Compound & Symmetry & Case & Functional & Remark & Result \\
\hline
monoclinic hafnium(IV) oxide & - & nitrogen replacing oxygen next to the oxygen vacancy (N$_{O}$–V$_{O}$), on the O site with 4 Hf neighbours at a mean 2.20 Å and the O site with 3 Hf neighbours at a mean 2.08 Å, net spin 0 μB at charge +1 and 1 μB at charge 0 & HISS & the host also self-traps holes; such barriers missed their lab check, and real ones can be far lower & ΔE$_{b}$ for h⁺ capture (Marcus), initial charge state 0 2.33 eV \\
4H-SiC & P63mc & Mg on Si's site next to a vacancy of Si, on the quasi-cubic site of Si and the quasi-cubic site of Si, net spin 0 μB at charge 0 and 1 μB at charge -1, in a metastable form at charge 0 & HSE06 & the same atoms are lower as another defect; may be a broken-symmetry spin state; such barriers missed their lab check, and real ones can be far lower & ΔE$_{b}$ for h⁺ capture (Marcus), initial charge state -1 0.07 eV \\
α-aluminum(III) oxide & - & carbon replacing aluminum next to the oxygen vacancy (C$_{Al}$–V$_{O}$), net spin 1 μB at charge +2 and 0 μB at charge +1 & DD-r2SCAN & one charge is never the lowest (negative U); a lower electronic state was found; one vibration describes it poorly; such barriers missed their lab check, and real ones can be far lower & Marcus-theory energy barrier to electron capture, initial charge +2 0.84 eV; classical hole-capture energy barrier from the crossing of the configuration-coordinate curves, initial charge +1 0.38 eV; ΔE$_{b}$ for h⁺ capture (Marcus), initial charge state +1 0.04 eV \\
aluminium nitride & - & scandium replacing aluminum next to the aluminum vacancy (Sc$_{Al}$–V$_{Al}$), net spin 3 μB at charge 0 and 2 μB at charge -1 & DD-r2SCAN & the spin is unsure; other motions may carry the capture; the carrier moves to other atoms on the way, and a lower barrier may exist; such barriers missed their lab check, and real ones can be far lower & ΔE$_{b}$ for h⁺ capture (Marcus), initial charge state -1 0.77 eV \\
zinc-blende GaP & F-43m & interstitial Ga, net spin 0 μB at charge +1 and 1 μB at charge 0 & DD-r2SCAN & one charge is never the lowest (negative U); other motions may carry the capture; one vibration describes it poorly; from an extrapolated curve; such barriers missed their lab check, and real ones can be far lower & ΔE$_{b}$ for h⁺ capture (Marcus), initial charge state 0 0.41 eV \\
monoclinic zirconium(IV) oxide & - & cadmium replacing zirconium (Cd$_{Zr}$), net spin 0 μB at charge 0 and 1 μB at charge -1 & HSE06 & a lower electronic state was found; one charge is never the lowest (negative U); one vibration describes it poorly; the host also self-traps holes; from an extrapolated curve; such barriers missed their lab check, and real ones can be far lower & ΔE$_{b}$ for h⁺ capture (Marcus), initial charge state -1 0.19 eV \\
α-quartz silicon(IV) oxide & - & zirconium replacing silicon next to zirconium replacing silicon (Zr$_{Si}$–Zr$_{Si}$), net spin 0 μB at charge 0 and 1 μB at charge -1, in a metastable form at charge 0 & HSE06 & the same atoms are lower as another defect; the pair isn't bound at some charges; from an extrapolated curve; such barriers missed their lab check, and real ones can be far lower & Marcus-theory energy barrier to electron capture, initial charge 0 0.11 eV \\
anatase TiO2 & I41/amd & Cu on Ti's site, net spin 3 μB at charge 0 and 2 μB at charge -1 & HISS & the same atoms are lower as another defect; a real capture probably passes through an excited state; such barriers missed their lab check, and real ones can be far lower & Marcus-theory energy barrier to electron capture, initial charge 0 0.68 eV \\